Compound  Space group  Case  Method  Remark  Result
bilayer of a-HfO2 on top of a-SiO2  -  Si atom (bonded to 3 O at 1.73 to 1.74 Å; 1.8 Å from the defect's centre; 3.2 Å into the amorphous SiO2 from the interface) at an O vacancy (charge -2; 3.1 Å into the amorphous SiO2 from the interface) in a stack  PBEsol ΔSCF on HSE06 geometries  atoms' shifts narrowly missed their lab check; one small model of the interface; the frozen core made Si's shifts 12% too large in test molecules  screening part of the defect-induced Si 2p core-level shift (same atom, with vs. without the defect) -0.72 eV
polar orthorhombic (Pca21) ZrO2 with Gd on 12.5% of the cation sites and F on 6.25% of the anion sites  -  stress-free, one quasi-random Zr28Gd4O60F4 cell  DFT-r2SCAN  not checked against measurements  B_VRH 196 GPa; arithmetic mean of the Voigt and Reuss shear moduli 95 GPa
In-Ga-Zn oxide (amorphous, 4:1:1 metal atomic ratio)  -  In atom (bonded to 5 O; 3.93 Å from the defect) at interstitial H (charge -1; as H on metal; nearest metals Zn at 1.7 Å, In at 2.1 Å, Ga at 2.2 Å, In at 3.2 Å and In at 3.7 Å)  DFT-r2SCAN  such values missed their lab check, which had only other elements; a learned potential made the glass; usually not the lowest form at this charge; includes a lasting rearrangement of the glass  ¹¹⁵In C_Q 225 MHz; quadrupolar asymmetry parameter ηQ 0.72
zinc-blende SiGe  -  Mn_i defect, an ordered alloy, net spin 4 μB at charge +1 and 3 μB at charge 0  DFT-r2SCAN  the spin is unsure; such energies were too low in their lab check  photon energy of vertical emission on electron capture at charge +1, if radiative 0.19 eV; vertical photoionization energy for electron emission from charge state 0 0.36 eV; vertical photoluminescence energy for hole capture at charge 0 0.41 eV; E_opt (vertical), hole photoionization to the valence band from charge +1 0.58 eV
amorphous InGaZnO4  -  O atom (bonded to 1 In, 1 Ga and 2 Zn; 2.89 Å from the defect) at interstitial H (charge -1; as a hydroxyl; nearest metals Ga at 2.4 Å, Ga at 2.5 Å, Ga at 2.7 Å, In at 2.8 Å and Ga at 2.9 Å)  DFT-r2SCAN  such values missed their lab check; a learned potential made the glass; it may ionize in a larger cell; metals trap two of the electrons, and in HSE06 such forms are almost never as stable as charge +1  ¹⁷O quadrupole coupling C_Q (eQV_zz/h) -2.82 MHz; quadrupolar asymmetry parameter ηQ 0.62
yttrium silicide YSi  Cmcm, orthorhombic  C_Si defect  LAK + defect scattering theory  not checked against measurements; another form has nearly the same energy  isotropic average of the dilute-limit defect resistivity per at.% 26.9 μΩ cm per at.%
the gas-phase reaction VO(OiPr)3 + H2O → VO(OH)(OiPr)2 + iPrOH  -  -  CCSD(T)//PBE0-D3(BJ)  not checked against measurements  enthalpy change of the reaction at 298 K 26.1 kJ mol⁻¹
single Rh adatom on monolayer MoS2  -  unreacted with the surface  r²SCAN+rVV10  this method missed its lab check  single-atom adsorption strength relative to the gas-phase atom (higher = more strongly bound) 2.98 eV
molybdenum nitride Mo2N  I4_1/amd, tetragonal  cobalt hopping between interstitial positions  RPBE on r²SCAN geometries  not checked against measurements; the host's order may not be its lowest; the perfect host can distort, which makes this less sure; the ideal crystal is unstable in this method; a lower, rearranged form of the interstitial may be missing  activation energy for migration in three dimensions 1.65 eV; E_sol of Co at the highest saddle point (μ_Co = E_bulk) 4.14 eV
elementary step WCl6(ads) + H(ads) → WCl5(ads) + HCl(ads) on tetragonal WSi2(112) with Si termination  -  -  rev-vdW-DF2  this method missed its lab check; only an estimate, as no saddle converged  ΔE‡ from the separately adsorbed reactants 1.25 eV
ScBe5  P6/mmm  r2SCAN structure  DFT-PBEsol  -  (ρ₀λ)_a, constant mean free path 11.9 ×10⁻¹⁶ Ω m²; product of bulk resistivity and electron mean free path for current along c, with constant mean free path 11.6 ×10⁻¹⁶ Ω m²; resistivity-mean free path product ρλ in the constant-λ approximation (from the orientationally averaged conductivity) 11.8 ×10⁻¹⁶ Ω m²
BuNH2 adsorbed on TiN(111), with a full layer of O in the places of the next N, and H on one O in three  -  coverage 1.08 per nm², intact  rev-vdW-DF2  not checked against measurements; an idealized termination; at best metastable, as a reacted form is lower in r2SCAN+rVV10  Ead (negative values indicate attraction to the surface) -1.07 eV
gaseous CrO2(OEt)2  -  -  PBE0-D3(BJ)  -  magnitude of the dipole moment 3.63 D; E_HOMO -8.47 eV; calculated frontier orbital energy gap 5.32 eV; E_ZPVE 391.0 kJ mol⁻¹; S°(298 K) 438 J/(mol K); strongest IR band position (harmonic) 1126 cm⁻¹
individual iridium atom adsorbed on the (110) surface of molybdenum under an equibiaxial compressive strain of 3%  -  -  r²SCAN+rVV10  this method missed its lab check on metal adatoms  adsorption energy relative to the free atom (negative = bound) -7.377 eV
wurtzite BeO  -  C_Be defect  DD-RSH-CAM  a charge may not be stable; the host's gap may be too wide  charge-state transition level (2+/+) referenced to the VBM 6.51 eV; charge-state transition level (2+/+) under the CBM 5.16 eV; charge-state transition level (+/0) referenced to the VBM 6.52 eV; charge-state transition level (+/0) under the CBM 5.15 eV; charge-state transition level (0/-) referenced to the VBM 7.07 eV; charge-state transition level (0/-) under the CBM 4.60 eV
regular Si-O bond near the boundary between an amorphous SiO2 layer and its amorphous InGaZnO4 underlayer (model 2)  -  0.8 Å into the amorphous SiO2 from interface 2, total charge 0, reaction: Si-O + H2O → Si-OH + H-O  HISS  one path at one site in one model; an end point may not be fully relaxed; more than one step, with one saddle converged; not checked against measurements  barrier for the forward reaction 1.33 eV
gas-phase reaction Y(nPr)Cl2 → YCl2 + nPr  -  -  PBE0-D3(BJ)  not checked against measurements  bond dissociation enthalpy at 298 K 269.9 kJ mol⁻¹; reaction entropy ΔSr (298 K, 1 bar) 181 J/(mol K)
hafnium zirconium oxide HfZrO4  Pc, monoclinic  C_O–Si_Hf pair, an ordered alloy, in its lowest form at each charge  DFT-r2SCAN  not checked against measurements  relaxation volume (charge state +1, electron reservoir at the VBM) 4.2 Å^3; V_rel (q = +1, EF = CBM) 6.3 Å^3
fivefold-coordinated site on GaF3(01-12)  -  reaction Ga* + 3 F* + 2 Al(CH3)3(g) → Ga vacancy + GaF(CH3)2(g) + 2 AlF(CH3)2(g) at a top Ga atom (originally bonded to 5 F), 2.01 nm² cell  rev-vdW-DF2//r²SCAN+rVV10  r2SCAN+rVV10 missed its lab check on which materials etch  overall reaction energy per removed atom 1.01 eV
non-crystalline In-Ga oxide of metal composition In:Ga = 2:1  -  O atom (neighbours Ga at 1.89 Å (which has 4 O), In at 2.16 Å (5 O), In at 2.31 Å (6 O), In at 2.35 Å (6 O); 2.71 Å from the defect) at an O vacancy (charge +1; the missing O was bonded to 1 In and 2 Ga; nearest metals Ga at 2.0 Å, In at 2.1 Å, Ga at 2.6 Å, Ga at 2.9 Å and In at 3.6 Å)  DFT-r2SCAN  a learned potential made the glass; the structure isn't a minimum in HSE06; it may ionize in a larger cell; this form is never the stable one in HSE06  Ns↑ − Ns↓ in the atom's PAW sphere 0.005 electrons; on-site p spin magnetisation within the PAW radius 0.026 electrons
clean (110) surface of tungsten  -  (cyclopentadienyl)trimethoxohafnium adsorbed on a full inhibitor layer of acetic acid (bound by AcOH → C2H3O2* + ½ H2; 7.4 per nm²), less one molecule per cell,, 1.48 nm² cell  r²SCAN+rVV10  -  closest O···H contact, O of the molecule to H of an inhibitor 2.25 Å; elevation of the precursor's Hf above the highest non-hydrogen atom of the undisturbed layer 2.8 Å; adsorbate net charge from Bader analysis 0.01 e
AlH(N(CH3)3) on Cu(111)  -  -  rev-vdW-DF2  some starts fell apart, so it may be short-lived  net Bader charge of the adsorbate 0.99 e; change in work function due to adsorption of one adsorbate per 0.9 nm² -1.77 eV; highest harmonic vibrational frequency of the adsorbate 3042 cm⁻¹
F-terminated amorphous Al2O3 (7.2 F nm⁻²)  -  reaction F* + SiMe3(NMe2) → NMe2* + SiMe3F (SiMe3(NMe2) = (dimethylamino)trimethylsilane), 1.11 nm² cell, gas at 10 Pa  transition-state theory on rev-vdW-DF2//r²SCAN+rVV10  this method missed its lab check on sticking probabilities; one patch of a glass that a learned potential made; other bonds change too; the slab has a lower form  lg(r_net / s⁻¹) per site, competing pathways excluded, T = 150 °C -7.8; lg(r_net / s⁻¹) per site, competing pathways excluded, T = 250 °C -4.1; lg(r_net / s⁻¹) per site, competing pathways excluded, T = 350 °C -3.5; lg(r_net / s⁻¹) per site, competing pathways excluded, T = 450 °C -3.3
(31-40)-oriented 180° domain wall in MgSe with the wurtzite structure  -  an IDB* with a kink every 3½ cells, whose step moves those kinks, at +3% biaxial strain across the polar axis  r²SCAN+rVV10  -  lav(Mg), domain interior 2.597 Å; mean Mg bond length at the domain wall 2.599 Å; mean magnesium bond length at the transition state of the moving domain wall 2.610 Å